Relaxed structures from a DFT study of Re on Zr's site in HfZrO4 (P21)

They can include metastable forms and reference structures, such as a clean host or a free molecule. Learned potentials proposed many of the starting structures, and made any amorphous part.

A periodic cell (Hf16O64ReZr15, charge +3), relaxed in r2SCAN with forces of up to 0.24 eV/Å left:
96
Lattice="-0.0046 0 10.5321 10.0993 0 5.2652 -0.0023 10.1551 5.266" pbc="T T T"
O 2.095 0.902 1.983
Re 1.145 2.551 2.427
O 2.629 3.11 3.265
O 0.217 1.395 3.651
O 5.229 1.273 3.868
O 0.167 6.322 3.889
O 0.28 3.756 3.996
O 7.912 0.715 4.545
O 2.831 5.833 4.527
O 2.867 0.722 4.574
Hf 3.9 2.479 5.184
Hf 1.187 5.094 5.452
O 2.229 3.306 5.941
O 7.284 3.312 5.975
O 2.25 8.471 6.024
O 9.967 1.345 6.427
O 4.879 1.269 6.486
O 4.851 6.343 6.461
O 4.882 3.794 6.687
O 2.206 0.734 7.196
O 7.227 0.737 7.165
O 2.173 5.828 7.163
O 7.195 5.792 7.169
Zr 1.176 2.53 7.711
Zr 1.179 7.646 7.736
Zr 6.241 7.62 7.729
Zr 6.249 2.562 7.753
Zr 3.869 5.089 8.062
Zr 8.87 5.114 8.095
Zr 3.885 10.146 8.076
O 7.953 3.28 8.626
O 7.95 8.306 8.616
O 2.875 8.357 8.642
O 2.829 3.284 8.666
O 0.152 1.254 9.049
O 5.232 1.285 9.149
O 0.201 6.367 9.143
O 5.228 6.355 9.139
O 5.235 3.811 9.328
O 5.243 8.902 9.318
O 0.194 8.951 9.34
O 0.135 3.809 9.377
O 7.944 0.757 9.81
O 2.85 5.82 9.836
O 7.89 5.814 9.837
O 2.842 0.75 9.851
Hf 3.888 2.522 10.342
Hf 8.894 2.55 10.371
Hf 3.898 7.624 10.361
Hf 8.932 7.623 10.374
Hf 1.154 0.003 10.64
Hf 6.245 0.01 10.709
Hf 1.183 5.095 10.662
Hf 6.209 5.083 10.697
Hf 1.255 10.073 10.746
Hf 6.23 10.141 10.698
O 7.207 3.272 11.217
O 7.263 8.371 11.244
O 2.078 3.155 11.296
O 2.231 8.329 11.279
O 9.96 1.24 11.621
O 4.825 1.26 11.746
O 4.845 6.359 11.754
O 9.902 6.368 11.753
O 4.769 3.803 11.933
O 9.904 3.805 11.913
O 4.884 8.893 11.938
O 9.93 8.925 11.92
O 7.221 0.752 12.44
O 2.158 5.736 12.434
O 7.19 5.777 12.447
Zr 6.184 2.55 12.983
Zr 1.204 7.561 13.036
Zr 6.252 7.631 13.01
Zr 8.901 5.105 13.341
Zr 3.904 5.179 13.313
Zr 8.885 10.141 13.297
Zr 3.885 10.14 13.351
O 7.868 3.279 13.869
O 2.894 8.318 13.899
O 7.96 8.332 13.879
O 5.243 6.367 14.406
O 5.08 3.81 14.592
O 0.206 8.873 14.603
O 5.253 8.896 14.616
O 7.881 5.847 15.086
Hf 8.849 2.495 15.547
Hf 8.938 7.619 15.64
Hf 3.882 7.637 15.655
Hf 6.208 5.079 15.956
O 7.292 8.405 16.519
O 9.887 6.271 16.991
O 9.959 8.827 17.224
O 4.891 8.89 17.209
O 10.01 3.727 17.356
Zr 8.903 10.111 18.535

A periodic cell (Hf16O64ReZr15, charge +1, atomic moments summing to 1.9 μB), relaxed in r2SCAN with forces of up to 0.15 eV/Å left:
96
Lattice="-0.0046 0 10.5321 10.0993 0 5.2652 -0.0023 10.1551 5.266" pbc="T T T"
O 2.147 0.871 1.946
Re 1.158 2.52 2.422
Zr 3.881 0.004 2.804
O 2.769 3.175 3.328
O 0.247 1.323 3.819
O 5.239 1.263 3.858
O 0.172 6.343 3.864
O 0.256 3.782 3.991
O 2.835 5.828 4.549
O 2.878 0.699 4.58
O 7.915 0.737 4.575
Hf 3.852 2.51 5.105
Hf 1.177 5.08 5.424
O 2.205 3.289 5.98
O 7.263 3.3 5.967
O 2.231 8.436 6
O 4.857 1.275 6.467
O 9.934 1.319 6.5
O 4.849 6.351 6.457
O 4.866 3.806 6.674
O 2.166 0.723 7.195
O 7.214 0.717 7.186
O 2.162 5.805 7.169
O 7.199 5.783 7.174
Zr 1.173 2.55 7.728
Zr 6.231 2.554 7.736
Zr 1.178 7.631 7.733
Zr 6.236 7.619 7.73
Zr 3.87 0.005 8.069
Zr 8.915 0.015 8.068
Zr 3.862 5.085 8.062
Zr 8.904 5.088 8.065
O 7.945 3.254 8.612
O 2.883 8.339 8.614
O 7.946 8.319 8.609
O 2.857 3.262 8.652
O 0.175 1.272 9.124
O 5.232 1.276 9.138
O 5.227 6.349 9.127
O 0.182 6.359 9.128
O 0.166 3.818 9.345
O 5.235 3.808 9.331
O 0.187 8.913 9.337
O 5.242 8.892 9.328
O 2.846 0.744 9.847
O 7.935 0.746 9.833
O 2.843 5.818 9.832
O 7.901 5.807 9.826
Hf 8.934 2.551 10.349
Hf 3.874 2.535 10.371
Hf 3.877 7.62 10.364
Hf 8.923 7.62 10.364
Hf 1.162 0.012 10.681
Hf 6.235 0.002 10.702
Hf 1.178 5.081 10.7
Hf 6.217 5.075 10.695
Hf 1.192 10.145 10.71
Hf 6.222 10.152 10.704
O 7.243 3.27 11.223
O 2.204 8.355 11.242
O 7.247 8.355 11.23
O 2.165 3.257 11.296
O 4.851 1.264 11.732
O 9.912 1.267 11.709
O 4.842 6.344 11.734
O 9.908 6.363 11.729
O 4.846 3.804 11.931
O 9.906 3.817 11.906
O 4.87 8.888 11.94
O 9.923 8.915 11.931
O 2.157 5.798 12.441
O 7.202 5.782 12.442
O 7.21 0.711 12.455
Zr 6.22 2.543 12.988
Zr 1.187 7.613 13.006
Zr 6.232 7.618 13.003
Zr 3.848 5.087 13.314
Zr 8.908 5.096 13.329
O 7.915 3.257 13.876
O 2.881 8.332 13.888
O 7.943 8.33 13.873
O 5.215 6.342 14.385
O 5.162 3.799 14.593
O 0.197 8.892 14.608
O 5.243 8.888 14.605
O 7.879 5.829 15.083
Hf 8.897 2.533 15.604
Hf 3.874 7.627 15.633
Hf 8.923 7.617 15.627
Hf 6.2 5.077 15.956
O 7.259 8.369 16.5
O 9.885 6.313 16.987
O 4.878 8.891 17.205
O 9.925 8.871 17.207
O 9.974 3.761 17.253
Zr 8.913 10.149 18.58

A periodic cell (Hf16O64ReZr15, charge -1, atomic moments summing to 2 μB), relaxed in r2SCAN with forces of up to 0.11 eV/Å left:
96
Lattice="-0.0046 0 10.5321 10.0993 0 5.2652 -0.0023 10.1551 5.266" pbc="T T T"
O 2.126 0.469 2.032
Re 1.245 2.303 2.124
O 2.838 3.162 3.247
O 0.203 1.351 3.789
O 5.251 1.264 3.869
O 0.18 6.415 3.863
O 2.884 0.696 4.594
O 7.887 0.758 4.564
O 2.835 5.79 4.559
Hf 3.814 2.525 5.05
Hf 1.167 0.037 5.408
Hf 1.144 5.093 5.448
Hf 6.217 0.012 5.452
O 2.187 8.322 5.941
O 2.173 3.277 5.95
O 7.243 3.291 5.963
O 9.78 1.229 6.483
O 4.822 1.285 6.461
O 4.845 6.35 6.453
O 4.85 3.821 6.66
O 2.136 0.706 7.201
O 7.163 0.701 7.204
O 2.141 5.793 7.21
O 7.191 5.767 7.192
Zr 6.21 2.56 7.719
Zr 6.254 7.593 7.743
Zr 1.184 7.653 7.723
Zr 1.187 2.561 7.755
Zr 3.856 0.019 8.065
Zr 8.904 0.034 8.082
Zr 3.854 5.098 8.057
Zr 8.943 5.061 8.094
Zr 3.916 10.12 8.094
O 2.905 3.247 8.598
O 7.902 3.239 8.6
O 2.915 8.269 8.608
O 7.937 8.366 8.605
O 0.162 1.318 9.139
O 5.238 1.272 9.137
O 5.21 6.349 9.121
O 0.179 6.384 9.141
O 5.249 3.822 9.325
O 0.183 8.926 9.327
O 0.182 3.844 9.38
O 5.245 8.879 9.353
O 10.093 3.967 9.511
O 7.905 0.72 9.839
O 2.85 0.765 9.846
O 2.844 5.805 9.845
O 7.861 5.889 9.81
Hf 3.909 2.554 10.354
Hf 8.929 2.557 10.355
Hf 3.857 7.608 10.377
Hf 8.926 7.653 10.361
Hf 1.175 0.041 10.733
Hf 1.163 5.111 10.734
Hf 6.23 5.095 10.698
O 7.263 3.302 11.239
O 2.278 3.376 11.215
O 2.175 8.375 11.215
O 7.237 8.366 11.237
O 4.829 1.264 11.742
O 9.905 1.291 11.716
O 4.85 6.343 11.719
O 9.879 6.363 11.739
O 4.897 3.809 11.924
O 4.85 8.888 11.948
O 9.901 8.89 11.932
O 9.929 3.815 12.035
O 7.199 0.726 12.445
O 7.204 5.791 12.455
O 2.146 5.862 12.454
Zr 6.227 2.556 13.003
Zr 6.214 7.612 13.005
Zr 1.158 7.674 13.002
Zr 8.912 0.038 13.332
Zr 3.783 5.017 13.301
Zr 8.914 5.111 13.345
O 7.917 3.269 13.895
O 2.876 8.345 13.872
O 7.928 8.315 13.88
O 5.198 6.325 14.372
O 5.188 3.797 14.593
O 0.182 8.949 14.594
O 5.23 8.883 14.605
O 7.88 5.83 15.106
Hf 8.916 2.565 15.632
Hf 3.857 7.593 15.609
Hf 8.918 7.633 15.626
Hf 6.193 5.075 15.959
Hf 6.213 10.147 15.973
O 7.243 8.356 16.502
O 9.869 6.357 17.012
O 4.878 8.87 17.211
O 9.894 8.913 17.188
O 9.978 3.787 17.252

A periodic cell (Hf16O64ReZr15, charge -3), relaxed in r2SCAN with forces of up to 0.31 eV/Å left:
96
Lattice="-0.0046 0 10.5321 10.0993 0 5.2652 -0.0023 10.1551 5.266" pbc="T T T"
Re 1.409 2.215 1.892
O 1.98 0.174 2.126
Zr 3.861 0 2.803
O 2.899 3.195 3.281
O 0.211 1.342 3.814
O 5.253 1.292 3.878
O 0.184 6.432 3.861
O 0.019 3.978 4.241
O 2.896 0.709 4.6
O 7.889 0.772 4.566
O 2.852 5.763 4.565
Hf 3.835 2.55 5.038
Hf 6.23 0.028 5.443
Hf 1.157 0.077 5.387
Hf 1.157 5.106 5.455
O 2.149 8.205 5.891
O 2.186 3.277 5.968
O 7.286 3.309 6
O 9.766 1.216 6.491
O 4.837 1.288 6.464
O 4.849 6.337 6.455
O 4.862 3.814 6.694
O 2.134 0.705 7.207
O 7.169 0.699 7.209
O 2.135 5.755 7.241
O 7.199 5.791 7.212
Zr 6.223 7.614 7.733
Zr 1.204 7.683 7.708
Zr 1.182 2.577 7.753
Zr 6.204 2.552 7.758
Zr 3.875 0.017 8.049
Zr 8.943 0.055 8.085
Zr 3.853 5.064 8.111
Zr 8.963 5.065 8.085
O 7.9 3.256 8.619
O 2.949 8.232 8.594
O 7.923 8.367 8.599
O 2.889 3.179 8.654
O 0.163 1.335 9.126
O 5.23 1.263 9.149
O 0.166 6.425 9.137
O 5.216 6.352 9.115
O 0.184 8.935 9.321
O 5.238 8.909 9.325
O 5.215 3.812 9.369
O 0.239 3.889 9.377
O 7.9 0.734 9.833
O 2.834 5.856 9.837
O 7.866 5.872 9.836
O 2.914 0.594 9.858
Hf 8.957 2.566 10.34
Hf 3.863 7.623 10.369
Hf 8.918 7.647 10.354
Hf 3.72 2.437 10.495
Hf 6.209 0.003 10.689
Hf 6.221 5.051 10.698
Hf 1.183 0.033 10.765
Hf 1.147 5.199 10.753
O 2.169 8.405 11.192
O 7.221 8.359 11.219
O 7.296 3.291 11.255
O 2.369 3.665 11.287
O 9.906 1.317 11.726
O 4.863 6.331 11.692
O 9.886 6.364 11.74
O 4.873 1.231 11.759
O 4.85 8.881 11.931
O 9.861 8.87 11.906
O 4.947 3.784 11.989
O 9.934 3.832 12.028
O 7.21 0.717 12.443
O 7.215 5.788 12.47
O 2.147 5.969 12.468
Zr 6.271 2.559 13.04
Zr 6.215 7.6 12.995
Zr 1.151 7.73 13.002
Zr 8.908 0.06 13.345
Zr 3.749 4.988 13.275
Zr 8.927 5.12 13.35
O 2.897 8.33 13.849
O 7.963 3.282 13.921
O 7.924 8.325 13.871
O 5.192 6.324 14.356
O 5.238 3.812 14.629
O 5.255 8.874 14.578
O 0.165 8.965 14.574
O 7.887 5.848 15.118
Hf 3.872 7.579 15.588
Hf 8.906 7.667 15.617
Hf 9.034 2.595 15.695
Hf 6.224 5.064 15.985
O 7.223 8.36 16.496
O 9.847 6.422 17.028
O 4.837 8.865 17.175
O 9.88 8.958 17.165
O 10.001 3.853 17.253

A periodic cell (Hf16O64ReZr15, charge -2, atomic moments summing to 1 μB), relaxed in r2SCAN with forces of up to 0.16 eV/Å left:
96
Lattice="-0.0046 0 10.5321 10.0993 0 5.2652 -0.0023 10.1551 5.266" pbc="T T T"
Re 1.379 2.25 2.028
O 2.019 0.25 2.096
O 2.871 3.189 3.272
O 0.233 1.347 3.805
O 5.252 1.278 3.873
O 0.178 6.419 3.856
O 0.009 3.97 4.233
O 2.894 0.708 4.594
O 7.893 0.767 4.568
O 2.841 5.78 4.564
Hf 3.83 2.54 5.051
Hf 6.224 0.018 5.447
Hf 1.161 0.061 5.393
Hf 1.147 5.102 5.449
O 2.154 8.246 5.905
O 2.18 3.28 5.957
O 7.255 3.298 5.979
O 9.811 1.245 6.482
O 4.832 1.284 6.464
O 4.842 6.339 6.455
O 4.855 3.814 6.685
O 2.135 0.709 7.202
O 7.177 0.704 7.2
O 2.13 5.771 7.226
O 7.195 5.773 7.2
Zr 6.198 2.55 7.749
Zr 1.178 2.572 7.75
Zr 6.236 7.598 7.736
Zr 1.192 7.675 7.709
Zr 3.863 0.017 8.061
Zr 8.941 0.059 8.075
Zr 8.958 5.049 8.077
Zr 3.842 5.074 8.09
Zr 3.883 10.132 8.081
O 2.887 3.208 8.627
O 7.898 3.245 8.606
O 2.933 8.241 8.6
O 7.924 8.37 8.598
O 0.167 1.332 9.137
O 5.234 1.262 9.143
O 5.213 6.343 9.118
O 0.164 6.41 9.13
O 0.18 8.932 9.319
O 5.235 8.893 9.336
O 5.212 3.805 9.366
O 0.191 3.869 9.368
O 7.914 0.725 9.831
O 2.831 5.835 9.838
O 7.86 5.872 9.813
O 2.882 0.676 9.862
Hf 8.944 2.562 10.343
Hf 8.915 7.644 10.348
Hf 3.855 7.611 10.372
Hf 3.794 2.494 10.451
Hf 1.174 0.029 10.75
Hf 6.22 5.067 10.692
Hf 1.135 5.168 10.734
O 7.275 3.293 11.244
O 2.293 3.549 11.224
O 2.171 8.39 11.2
O 7.22 8.357 11.22
O 9.904 1.306 11.72
O 4.85 6.33 11.707
O 9.877 6.364 11.734
O 4.855 1.233 11.753
O 4.85 8.885 11.94
O 9.863 8.88 11.908
O 4.906 3.786 11.962
O 9.925 3.824 12.021
O 7.208 0.72 12.442
O 7.202 5.788 12.458
O 2.143 5.914 12.46
Zr 6.243 2.552 13.018
Zr 6.217 7.609 12.999
Zr 1.152 7.701 12.998
Zr 8.915 0.05 13.336
Zr 3.77 5.013 13.296
Zr 8.918 5.116 13.338
O 7.93 3.275 13.903
O 2.883 8.339 13.86
O 7.923 8.33 13.871
O 5.194 6.327 14.366
O 5.213 3.807 14.616
O 5.24 8.877 14.592
O 0.17 8.954 14.578
O 7.879 5.84 15.106
Hf 3.864 7.587 15.6
Hf 8.905 7.654 15.614
Hf 8.947 2.587 15.655
Hf 6.205 5.073 15.973
Hf 6.213 10.149 15.959
O 7.228 8.354 16.496
O 9.849 6.393 17.018
O 9.997 3.805 17.219
O 4.855 8.862 17.191
O 9.886 8.939 17.172

A periodic cell (Hf16O64ReZr15, atomic moments summing to 2.9 μB), relaxed in r2SCAN with forces of up to 0.20 eV/Å left:
96
Lattice="-0.0046 0 10.5321 10.0993 0 5.2652 -0.0023 10.1551 5.266" pbc="T T T"
O 2.169 0.621 1.951
Re 1.246 2.372 2.252
O 2.783 3.193 3.294
O 0.223 1.371 3.785
O 5.25 1.268 3.865
O 0.173 6.394 3.866
O 0.02 3.938 4.231
O 2.876 0.708 4.573
O 7.908 0.748 4.572
O 2.831 5.812 4.564
Hf 3.822 2.527 5.078
Hf 1.18 0.024 5.42
Hf 6.22 0.009 5.441
Hf 1.143 5.095 5.45
O 2.179 3.285 5.966
O 7.247 3.298 5.963
O 2.194 8.351 5.957
O 9.936 1.276 6.444
O 4.84 1.279 6.459
O 4.841 6.349 6.459
O 4.847 3.816 6.663
O 2.155 0.711 7.189
O 7.213 0.727 7.178
O 2.137 5.798 7.213
O 7.186 5.767 7.192
Zr 1.179 2.554 7.748
Zr 6.216 2.565 7.723
Zr 1.173 7.641 7.733
Zr 6.246 7.593 7.74
Zr 3.864 0.009 8.057
Zr 8.919 0.037 8.067
Zr 3.846 5.091 8.061
Zr 8.926 5.068 8.099
Zr 3.916 10.131 8.083
O 2.886 3.248 8.623
O 7.901 3.242 8.614
O 2.895 8.299 8.608
O 7.931 8.358 8.607
O 0.17 1.284 9.115
O 5.238 1.274 9.131
O 0.177 6.373 9.146
O 5.199 6.351 9.127
O 5.242 3.819 9.325
O 0.19 8.93 9.325
O 5.242 8.88 9.347
O 0.164 3.825 9.381
O 2.85 0.744 9.837
O 7.923 0.723 9.829
O 7.851 5.879 9.821
O 2.834 5.796 9.856
Hf 3.907 2.538 10.35
Hf 8.911 2.563 10.375
Hf 3.858 7.61 10.372
Hf 8.91 7.635 10.361
Hf 1.147 5.091 10.726
Hf 6.207 5.097 10.699
O 2.19 3.241 11.221
O 7.235 3.307 11.241
O 2.185 8.368 11.224
O 7.238 8.368 11.24
O 4.846 1.263 11.734
O 9.912 1.282 11.705
O 4.839 6.35 11.736
O 9.873 6.365 11.743
O 4.838 3.808 11.923
O 4.86 8.891 11.943
O 9.909 8.908 11.922
O 9.913 3.813 12.024
O 7.209 0.737 12.441
O 2.142 5.81 12.45
O 7.191 5.787 12.458
Zr 6.212 2.561 12.995
Zr 1.164 7.638 12.995
Zr 6.226 7.622 13.007
Zr 8.906 0.023 13.313
Zr 3.812 5.065 13.326
Zr 8.902 5.105 13.347
O 7.904 3.263 13.895
O 2.874 8.335 13.877
O 7.939 8.336 13.874
O 5.203 6.339 14.387
O 5.171 3.802 14.591
O 0.182 8.907 14.582
O 5.238 8.886 14.602
O 7.872 5.841 15.103
Hf 8.9 2.55 15.625
Hf 3.869 7.607 15.621
Hf 8.921 7.636 15.628
Hf 1.176 10.125 15.922
Hf 6.195 5.08 15.964
Hf 6.228 10.15 15.966
O 7.248 8.364 16.504
O 9.872 6.347 17.004
O 4.879 8.875 17.206
O 9.907 8.899 17.19
O 9.967 3.791 17.285

A periodic cell (Hf16O64ReZr15, charge +2, atomic moments summing to 1 μB), relaxed in r2SCAN with forces of up to 0.15 eV/Å left:
96
Lattice="-0.0046 0 10.5321 10.0993 0 5.2652 -0.0023 10.1551 5.266" pbc="T T T"
O 2.105 0.876 1.984
Re 1.179 2.552 2.423
O 2.686 3.169 3.325
O 0.254 1.34 3.747
O 5.236 1.268 3.86
O 0.173 6.324 3.871
O 0.291 3.755 3.989
O 2.839 5.836 4.542
O 2.881 0.716 4.584
O 7.912 0.733 4.56
Hf 3.881 2.497 5.151
Hf 1.19 5.084 5.439
O 2.227 3.302 5.983
O 7.28 3.313 5.973
O 2.244 8.459 6.015
O 4.87 1.275 6.474
O 9.94 1.337 6.474
O 4.856 6.347 6.459
O 4.881 3.801 6.684
O 2.185 0.727 7.196
O 7.221 0.725 7.177
O 2.174 5.821 7.168
O 7.204 5.79 7.173
Zr 1.177 2.538 7.722
Zr 6.248 2.554 7.743
Zr 1.179 7.64 7.734
Zr 6.238 7.619 7.734
Zr 8.915 0.014 8.051
Zr 3.867 5.085 8.065
Zr 8.891 5.093 8.072
Zr 3.88 10.151 8.076
O 7.96 3.262 8.613
O 2.878 8.347 8.633
O 7.948 8.315 8.614
O 2.845 3.272 8.671
O 0.165 1.26 9.093
O 5.23 1.279 9.143
O 5.228 6.349 9.134
O 0.192 6.358 9.133
O 5.244 3.805 9.329
O 0.189 8.921 9.34
O 5.241 8.895 9.327
O 0.154 3.81 9.356
O 7.94 0.753 9.823
O 2.851 5.811 9.839
O 7.899 5.805 9.829
O 2.841 0.748 9.855
Hf 3.895 2.521 10.351
Hf 8.927 2.546 10.352
Hf 3.885 7.619 10.367
Hf 8.927 7.616 10.367
Hf 1.152 0.009 10.669
Hf 6.244 0.003 10.707
Hf 1.165 5.095 10.676
Hf 6.218 5.076 10.697
Hf 1.219 10.118 10.713
Hf 6.229 10.146 10.701
O 7.23 3.269 11.217
O 7.255 8.362 11.234
O 2.105 3.175 11.306
O 2.217 8.346 11.258
O 4.841 1.257 11.738
O 9.938 1.255 11.668
O 4.845 6.348 11.748
O 9.912 6.364 11.737
O 4.801 3.8 11.93
O 9.909 3.811 11.905
O 4.878 8.891 11.942
O 9.925 8.92 11.927
O 7.218 0.731 12.448
O 2.161 5.765 12.433
O 7.2 5.782 12.443
Zr 6.208 2.545 12.984
Zr 1.195 7.59 13.019
Zr 6.248 7.629 13.007
Zr 3.883 5.142 13.317
Zr 8.905 5.097 13.331
Zr 3.872 10.147 13.343
O 7.893 3.269 13.873
O 2.887 8.325 13.896
O 7.95 8.339 13.876
O 5.233 6.357 14.396
O 5.125 3.807 14.594
O 0.203 8.878 14.609
O 5.247 8.892 14.614
O 7.88 5.841 15.081
Hf 8.878 2.513 15.581
Hf 3.879 7.634 15.648
Hf 8.927 7.622 15.63
Hf 6.209 5.079 15.958
O 7.275 8.386 16.512
O 9.885 6.3 16.984
O 4.886 8.889 17.212
O 9.943 8.854 17.216
O 10.017 3.769 17.289
Zr 8.912 10.13 18.561

A periodic cell (Hf16O64ReZr15, charge -5), relaxed in r2SCAN with forces of up to 0.56 eV/Å left:
96
Lattice="-0.0046 0 10.5321 10.0993 0 5.2652 -0.0023 10.1551 5.266" pbc="T T T"
O 2.091 0.159 2.01
Re 1.234 3.505 2.475
O 3.018 2.976 3.346
O 5.279 1.264 3.906
O 0.261 6.47 3.868
O 0.122 1.308 3.962
O 0.074 3.874 4.238
O 2.9 0.686 4.629
O 7.874 0.698 4.559
O 2.951 5.815 4.585
Hf 3.904 2.52 5.097
Hf 1.128 0.136 5.403
Hf 1.214 5.116 5.367
O 7.162 3.206 5.909
O 2.196 3.277 5.927
O 2.141 8.167 5.865
O 9.82 1.221 6.416
O 4.844 1.249 6.498
O 4.844 6.345 6.481
O 4.86 3.811 6.652
O 7.198 0.701 7.213
O 2.119 0.763 7.22
O 2.135 5.734 7.2
O 7.215 5.79 7.151
Zr 1.169 2.622 7.746
Zr 6.247 2.552 7.717
Zr 1.212 7.679 7.696
Zr 6.246 7.575 7.756
Zr 3.844 0.032 8.074
Zr 9.001 0.108 8.054
Zr 3.862 5.084 8.055
Zr 9.067 5.058 8.065
Zr 3.835 10.098 8.149
O 2.95 3.183 8.563
O 7.935 3.236 8.599
O 2.95 8.135 8.645
O 7.948 8.346 8.587
O 0.165 1.335 9.123
O 5.227 1.281 9.144
O 5.231 6.322 9.106
O 0.148 6.458 9.063
O 5.278 3.812 9.304
O 0.242 3.863 9.286
O 0.212 8.948 9.311
O 5.213 8.854 9.4
O 7.85 0.746 9.843
O 2.897 5.653 9.827
O 7.907 5.876 9.819
O 2.862 0.7 9.872
Hf 3.88 2.532 10.357
Hf 8.896 2.531 10.376
Hf 8.954 7.648 10.354
Hf 3.736 7.47 10.499
Hf 6.204 0.003 10.729
Hf 6.256 5.092 10.675
Hf 6.206 10.117 10.728
Hf 1.158 0.043 10.773
Hf 1.216 5.001 10.913
O 2.145 3.063 11.144
O 7.204 3.27 11.243
O 7.265 8.362 11.225
O 2.172 8.567 11.187
O 5.035 6.38 11.665
O 9.912 6.367 11.697
O 4.812 1.261 11.768
O 9.855 1.342 11.8
O 4.802 3.82 11.883
O 9.881 8.879 11.917
O 9.911 3.844 11.956
O 4.863 8.871 12.011
O 2.494 6.349 12.15
O 7.174 0.735 12.465
O 7.265 5.767 12.461
Zr 1.171 7.763 12.937
Zr 6.164 2.598 13.016
Zr 6.24 7.59 13.022
Zr 3.52 4.905 13.314
Zr 8.984 5.124 13.332
Zr 8.891 0.068 13.351
O 7.927 3.247 13.86
O 2.879 8.398 13.89
O 7.947 8.355 13.871
O 5.324 6.411 14.465
O 5.231 3.834 14.574
O 5.233 8.933 14.619
O 0.173 8.985 14.593
O 7.936 5.82 15.11
Hf 8.928 2.546 15.605
Hf 3.908 7.615 15.605
Hf 8.943 7.649 15.59
Hf 6.224 5.101 15.947
O 7.241 8.364 16.49
O 9.651 3.864 16.981
O 9.956 6.458 17.01
O 4.859 8.861 17.23
O 9.874 8.984 17.162

A periodic cell (Hf16O64ReZr15, charge -4, atomic moments summing to 0.9 μB), relaxed in r2SCAN with forces of up to 0.22 eV/Å left:
96
Lattice="-0.0046 0 10.5321 10.0993 0 5.2652 -0.0023 10.1551 5.266" pbc="T T T"
O 2.089 0.137 2
O 2.998 3.124 3.352
O 5.261 1.264 3.899
O 0.27 6.451 3.881
O 0.117 1.298 3.957
O 0.153 3.86 4.199
O 2.879 0.732 4.601
O 7.863 0.698 4.55
O 2.894 5.79 4.553
Hf 3.892 2.535 5.091
Hf 1.127 0.139 5.397
Hf 1.189 5.146 5.443
O 7.167 3.209 5.911
O 2.118 8.142 5.863
O 2.202 3.292 5.951
O 9.823 1.204 6.402
O 4.835 1.253 6.491
O 4.842 6.332 6.465
O 4.864 3.804 6.66
O 7.195 0.7 7.204
O 2.124 0.763 7.211
O 2.137 5.745 7.217
O 7.221 5.785 7.159
Zr 6.26 2.545 7.718
Zr 1.176 2.614 7.745
Zr 6.237 7.578 7.75
Zr 1.206 7.695 7.718
Zr 3.838 0.031 8.074
Zr 8.998 0.106 8.052
Zr 3.87 5.08 8.065
Zr 9.062 5.077 8.064
Zr 3.832 10.086 8.139
O 2.943 3.192 8.587
O 7.948 3.254 8.601
O 7.941 8.33 8.591
O 2.951 8.143 8.653
O 0.165 1.324 9.118
O 5.22 1.274 9.142
O 5.241 6.319 9.118
O 0.155 6.441 9.097
O 5.282 3.804 9.311
O 0.244 3.854 9.297
O 0.208 8.941 9.31
O 5.212 8.854 9.392
O 7.84 0.759 9.838
O 2.885 5.676 9.82
O 7.932 5.855 9.827
O 2.844 0.729 9.875
Hf 3.902 2.53 10.36
Hf 8.919 2.537 10.355
Hf 8.942 7.649 10.357
Hf 3.74 7.477 10.5
Hf 6.272 5.081 10.679
Hf 6.195 10.124 10.722
Hf 1.152 0.019 10.762
Hf 1.199 5.024 10.872
O 2.206 3.171 11.195
O 7.227 3.265 11.242
O 7.247 8.348 11.226
O 2.172 8.567 11.185
O 5.005 6.341 11.691
O 9.901 6.374 11.73
O 4.812 1.251 11.765
O 9.855 1.345 11.797
O 4.847 3.805 11.897
O 9.915 3.856 11.945
O 9.867 8.871 11.916
O 4.854 8.863 12.003
O 2.496 6.336 12.158
O 7.171 0.714 12.463
O 7.262 5.771 12.461
Zr 1.175 7.753 12.939
Zr 6.193 2.569 13.016
Re 1.231 3.515 12.971
Zr 6.243 7.6 13.018
Zr 8.894 0.057 13.345
Zr 3.68 4.985 13.293
Zr 8.971 5.121 13.346
O 7.942 3.245 13.858
O 2.867 8.404 13.9
O 7.943 8.357 13.875
O 5.241 6.369 14.408
O 5.258 3.823 14.573
O 5.233 8.907 14.615
O 0.164 8.969 14.588
O 7.907 5.837 15.103
Hf 8.927 2.528 15.608
Hf 3.883 7.602 15.604
Hf 8.937 7.656 15.597
Hf 6.228 5.084 15.96
Hf 6.2 10.149 15.987
O 7.235 8.36 16.492
O 9.649 3.837 16.995
O 9.946 6.452 17.021
O 4.843 8.849 17.219
O 9.875 8.979 17.159
